DFT results

When the CdGeAsP(001) surface (space group Cc) (terminated by a half-occupied layer of AsP over CdGe) is calculated with DFT-r2SCAN, the average surface formation energy is 0.75 J/m² and the average tensile surface stress (τ11 + τ22)/2 is 1.2 N/m.
We ran DFT-r2SCAN on the (111) facet of manganese monogermanide (MnGe) (space group P2_13) (terminated by Ge over 3 Mn and, on the other side, terminated by Mn over 3 Ge) and found that its average surface formation energy is 1.15 J/m² and its average tensile surface stress (τ11 + τ22)/2 is 0.6 N/m.
We ran DFT-r2SCAN on the BiFeOTe2(001) surface (space group P1) (terminated by Te over Bi and, on the other side, terminated by Te over Fe) and found that its average surface formation energy is 0.093 J/m² and its average tensile surface stress (τ11 + τ22)/2 is 0.5 N/m.
We ran DFT-r2SCAN on the CsCl-type TiRh(111) surface (terminated by Ti over Rh and, on the other side, terminated by Rh over Ti) and found that its average surface formation energy is 1.98 J/m² and its average tensile surface stress (τ11 + τ22)/2 is 1.7 N/m.
We ran DFT-r2SCAN on the Zn3BeSe4(110) surface (space group P-43m) (terminated by ZnBeSe2 over Se and, on the other side, terminated by Se over 2 Zn) and found that its average surface formation energy is 0.44 J/m² and its average tensile surface stress (τ11 + τ22)/2 is 0.4 N/m.
When the α-copper indium diselenide(101) surface (terminated by Cu over Se and, on the other side, terminated by Se over In) is calculated with DFT-r2SCAN, the average surface formation energy is 0.44 J/m² and the average tensile surface stress (τ11 + τ22)/2 is 0.1 N/m.
When the CrSi2-type niobium digermanide(10-10) surface (terminated by a half-occupied layer of Ge over Nb and, on the other side, terminated by a half-occupied layer of Ge over Ge) is calculated with DFT-r2SCAN, the average surface formation energy is 1.61 J/m² and the average tensile surface stress (τ11 + τ22)/2 is 1.3 N/m.
When the tetragonal SZO(110) surface (terminated by Sr2O2 over O and, on the other side, terminated by O over Zr2O2) is calculated with DFT-r2SCAN, the average surface formation energy is 1.21 J/m², the occupied surface-state level above the bulk VBM is 0.70 eV, the empty surface state depth below EC is 0.32 eV and the average tensile surface stress (τ11 + τ22)/2 is 1.0 N/m.
We ran DFT-r2SCAN on the Ta2NbMoB4(102) surface (space group Amm2) (terminated by Nb over 2 B and, on the other side, terminated by Ta over 2 B and Mo) and found that its average surface formation energy is 3.47 J/m² and its average tensile surface stress (τ11 + τ22)/2 is 3.8 N/m.
We ran DFT-r2SCAN on the Zr5Ge3N(0001) surface (space group P6_3/mcm) (terminated by 2 Zr (out of Zr2N) over Zr3Ge3 and, on the other side, terminated by N (out of Zr2N) over Zr3Ge3) and found that its average surface formation energy is 1.91 J/m² and its average tensile surface stress (τ11 + τ22)/2 is 1.2 N/m.
When the MnFe4Si3(011) surface (space group Amm2) (terminated by 2 Si over 2 Fe and Fe and, on the other side, terminated by 2 Si over 2 Fe and 2 Fe) is calculated with DFT-r2SCAN, the average surface formation energy is 2.06 J/m² and the average tensile surface stress (τ11 + τ22)/2 is 3.4 N/m.
When the Ti7SiN8(111) surface (space group Fm-3m) (terminated by N over N (out of 3 N) and Ti3Si and, on the other side, terminated by 2 N (out of 3 N) over 4 Ti) is calculated with DFT-r2SCAN, the average surface formation energy is 2.54 J/m² and the average tensile surface stress (τ11 + τ22)/2 is 0.2 N/m.